Simulation summary

According to CHGNet 0.3.0+D3(BJ) (machine-learned potential), Ga4SSe2Te (R3m, No. 160) (biaxial ε_∥ = -1.2%, (0001) plane) has a volume of 23.6 Å³ per atom.
According to rigid-ion Morse (force field), BaSrTi2O6 (Pmm2) (+2.25% uniaxial strain along [100], other dimensions held) (remark: doubtful) has an energy relative to the unstrained cell of 4.353 meV/atom and a uniaxial stress, positive in tension of 4.795 GPa.
At the DFT-PBE level, vanadium(IV) oxide (P42/mnm, No. 136) (constrained to the NbO2 lattice) shows a density of states within about 0.2 eV of the Fermi level of 0.627 states/eV per atom, a spin polarisation near the Fermi level of 99.12 % and a largest spin moment on one atom of 1.091 μB.
According to revPBE, Ge2O6TiZr (I4mm, No. 107) has a hole mass (harmonic mean over directions) of 0.744 m_e.
At the DFT (LDA) level, Mg2O3Zn (P-3m1, No. 164) (biaxial ε_∥ = +1.2%, (0001) plane) shows a volume of 9.5 Å³ per atom.
According to DFT-r2SCAN, Mo3NbW (Fmm2, No. 42) (biaxial ε_∥ = +2%, (001) plane) has a density of states within about 0.2 eV of the Fermi level of 0.479 states/eV per atom.
According to DFT-PBE, ordered In0.75Al0.25As (Cm, No. 8) has a calculated band gap of 0.22 eV.
According to PET-OMat-S (machine-learned potential), WCo7 (Pmm2) (+1% biaxial strain in the (100) plane) has an energy relative to the unstrained cell of 2.368 meV/atom and a mean in-plane stress, positive in tension of 3.323 GPa.
At the DFT-PBE level, AlB6Sb7 (Cm, No. 8) (remark: doubtful: the gap is so narrow that the bands may be inverted) shows a hole mass (harmonic mean over directions) of 0.222 m_e.
At the PET-OMat-S (machine-learned potential) level, CN3Nb2Ti2 (Cmmm, No. 65) (uniaxial strain ∥ [001]: -2.25%, transverse dimensions constant) shows an energy relative to the unstrained cell of 8.287 meV/atom and a uniaxial stress, positive in tension of -11.55 GPa.
At the r²SCAN+SOC level, LiBiO2 (R-3m) shows a hole mass (harmonic mean over directions) of 1.182 m_e.
According to PET-OMat-S (machine-learned potential), Mn3NSn (R-3m, No. 166) (biaxial ε_∥ = +1.5%, (0001) plane) (remark: doubtful) has an energy relative to the unstrained cell of 1.815 meV/atom and a mean in-plane stress, positive in tension of 1.495 GPa.
According to DFT-PBEsol, Cd2S7SeZn6 (Cm, No. 8) has a volume of 20.9 Å³ per atom.
According to DFT-PBE, AsGaInSb (P3m1, No. 156) (biaxial ε_∥ = -3.6%, (0001) plane) has a strain normal to the (0001) plane of 1.909 %.
According to MACE-MPA-0 (machine-learned potential), EuO2STi (P4/mmm, No. 123) (remark: without LO-TO splitting) has a top optical phonon of 407 cm⁻¹.
At the DFT-r2SCAN level, C5NTi6 (P-3m1, No. 164) shows a volume of 10.1 Å³ per atom.